Calculated properties

HSE06+D3(BJ) run on monoclinic ZrTiSn2S8 (P2/m, No. 10), sulfur-site tellurium (TeS) (next to 2 Sn and 1 Zr), on 1 of 16 sublattice sites finished: ΔE_sub = 1.14 eV
PBEsol+SOC run on DyAgSb2 (P4/nmm) finished: theoretical band gap Eg = 0.00 eV
r2SCAN meta-GGA run on monoclinic In5GaAs2Sb4 (Cm, No. 8), indium-site tin (SnIn) (site 2 of 5), on 1 of 15 sublattice sites finished: lattice constant a = 19.54 Å, length of lattice vector b = 4.519 Å, c lattice constant = 8.947 Å, avg. dopant–NN distance (4 neighbors) = 2.801 Å, ΔV_atom/V_atom = 0.646 %
PBEsol+D3(BJ) run on thortveitite-type Ca2As2O7(110), slab thickness = 5.5 Å (remark: doubtful: the cells may differ in a second way, such as a distortion that only some of them made, so their differences needn't come from the stated change) finished: electron affinity χ = 2.90 eV
r2SCAN meta-GGA run on tetragonal YCu2Ga2(100) (P4/nmm, No. 129), slab thickness = 4.0 Å finished: electron work function = 4.15 eV
DFT (PBEsol) run on rhombohedral Ba2CaBiO6 (R-3, No. 148) finished: volume = 15.9 A^3/atom
HISS run on RbLi2F3 (I4/mmm), (100) surface, 3.9 Å film finished: VBM depth below vacuum = 9.19 eV
r2SCAN meta-GGA run on Cu2ZnGa2Se5 (Cm) finished: E_onset (α = 10 μm⁻¹) = 1.940 eV, R(589 nm) = 29.12 %, optical constant n at 589 nm = 3.215, extinction coefficient k at 589 nm = 0.615, optical constant n at 193 nm = 2.179, extinction coefficient k at 193 nm = 2.060
rev-vdW-DF2 run on hexagonal BaAuSn(11-20) (P63/mmc, No. 194), slab thickness = 9.4 Å finished: electron work function = 3.64 eV
PET-OMat-S (machine-learned potential) run on tetragonal PdAgTl2Cl6 (I4/m, No. 87), thallium-site cadmium (CdTl), on 1 of 6 sublattice sites finished: ΔE_sub = -0.16 eV
HSE06 hybrid DFT run on triclinic Mg2Cd3Hg3Se2Te6 (P1, No. 1) finished: theoretical band gap Eg = 0.96 eV
PET-MAD-S 1.6 (machine-learned potential) run on rhombohedral Sc2SbTe (R-3m, No. 166) finished: ΔEf = -1.26 eV per atom
BEEF-vdW run on SnGe4Si (Pm), neutral Si-on-Sn antisite (next to 4 Ge), 24-atom cell, from the pure elements (remark: doubtful: it includes the strain energy of another functional's geometry) finished: E_form = -0.32 eV
PET-MAD-S 1.6 (machine-learned potential) run on rhombohedral MgZn3Se3Te (R3m, No. 160) finished: incompressibility = 53 GPa
DFT (PBEsol) run on tetragonal BaMgAu2Zn (I-4m2, No. 119) (remark: without LO-TO splitting) finished: ω_max(Γ) = 239 cm-1
HSE06 hybrid DFT run on tetragonal HfSb2 (P4/nmm, No. 129), hafnium-site tantalum (TaHf), on 1 of 8 sublattice sites finished: density of states N(E) averaged over approximately EF ± 0.4 eV = 0.277 states/eV per atom
DFT (PBEsol) run on C49 TiSi2(110) (Cmcm, No. 63), slab thickness = 6.8 Å finished: surface formation energy = 2.16 J/m²
DD-RSH-CAM run on Zn12SbAs7O24 (P1) finished: theoretical band gap Eg = 6.36 eV
HSE06 hybrid DFT run on rhombohedral Hf2NbCr2N5 (R3m, No. 160) finished: maximum spin magnetic moment on a single atom = 2.682 μB
HSE06 hybrid DFT run on Mg3Cd3S4Te2 (P3m1), I substituting for Te (next to 1 Cd and 3 Mg), 1 in 8 (remark: doubtful: it includes the strain energy of another functional's geometry) finished: ΔE_sub = 0.85 eV
r2SCAN+rVV10 run on SrCaMnSe3 (Cmcm) (remark: not the ground state) finished: maximum spin magnetic moment on a single atom = 4.314 μB
r2SCAN meta-GGA run on tetragonal Mg2AgGeTe4 (I-42m, No. 121) finished: density of states N(E) averaged over approximately EF ± 0.4 eV = 0.306 states/eV per atom
r2SCAN+SOC run on tetragonal Sc2Zn2Sn (P4/mbm, No. 127), neutral scandium-on-zinc antisite defect (ScZn), 30-atom host supercell finished: density of states N(E) averaged over approximately EF ± 0.4 eV = 0.514 states/eV per atom
HSE06 hybrid DFT run on trigonal SrSiV2O8 (P-3, No. 147) finished: theoretical band gap Eg = 4.51 eV
DFT (PBEsol) run on orthorhombic MnRh6Ga (Pmmm, No. 47), gallium-site indium (InGa), on 1 of 4 sublattice sites finished: lattice constant a = 3.771 Å, length of lattice vector b = 5.348 Å, c lattice constant = 5.352 Å, avg. dopant–NN distance (12 neighbors) = 2.732 Å, ΔV_atom/V_atom = 1.251 %
rev-vdW-DF2 run on trigonal Hf2SnS5Te (P3m1, No. 156), neutral native tellurium interstitial (Te_i), 36-atom host supercell (remark: doubtful) finished: density of states N(E) averaged over approximately EF ± 0.4 eV = 0.120 states/eV per atom
DFT-LDA run on Sr2IrGaO6 (C2/m) finished: theoretical band gap Eg = 0.00 eV
GAM run on orthorhombic HfGeSiN4 (I212121, No. 24), silicon-site antimony (SbSi), on 1 of 4 sublattice sites (remark: doubtful: it relaxed to a cell whose proportions differ from the given one's by over 8%) finished: ΔE_sub = 4.79 eV
r2SCAN meta-GGA run on tetragonal YSc4Pd5(101) (P4/mmm, No. 123), slab thickness = 6.5 Å finished: density of states N(E) averaged over approximately EF ± 0.2 eV = 0.768 states/eV per atom
PET-OMat-S (machine-learned potential) run on Ti2FeCoSb2 (I-42d) finished: Voigt–Reuss–Hill shear modulus = 54.55 GPa, VRH Young's modulus = 142.8 GPa, C11 = 227.3 GPa, C12 = 73.51 GPa, C13 = 73.57 GPa, C33 = 226.7 GPa
DFT (PBEsol) run on triclinic Ga3AlN2Sb2 (P1, No. 1), neutral gallium vacancy (VGa) (site 1 of 6), 32-atom host supercell finished: density of states N(E) averaged over approximately EF ± 0.4 eV = 0.202 states/eV per atom
r2SCAN meta-GGA run on Ti2Nb3Ru5 (C2/m) finished: density of states N(E) averaged over approximately EF ± 0.2 eV = 0.647 states/eV per atom